First-principles data

reaction Ru(cymene)(chd)* → Ru(cyclo[CH2CHCHCHCHCH])(cymene)* + H* on Ru(0001) precovered with 5.7 NH per nm², 1.59 nm² cell, chd: 1,3-cyclohexadiene, cymene: p-cymene by RPBE//rev-vdW-DF2 (remark: any barrier to entering the layer is left out) → energy of the transition state relative to the gas-phase reactant 1.83 eV
Cl-transfer step from adsorbed SiHCl3 to the Mo(110) surface, SiHCl3* → SiHCl2* + Cl* by RPBE//rev-vdW-DF2 (remark: the path may rise further; it probably has a faster way to split; only an estimate, as no saddle converged; further bonds break past the saddle; the top lies below the separated reactants or products) → energy of the transition state relative to the gas-phase reactant 0.38 eV
reaction Rh(acac)(CO)2* → Rh(acac)(CO)* + CO* on Rh(111) precovered with 10.2 O per nm², 1.57 nm² cell, acac: acetylacetonate by optB88-vdW//rev-vdW-DF2 (remark: the same calculation in rev-vdW-DF2 missed its lab check on clean surfaces' barriers; any barrier to entering the layer is left out; DFT didn't follow the whole path) → energy of the transition state relative to the gas-phase reactant -0.97 eV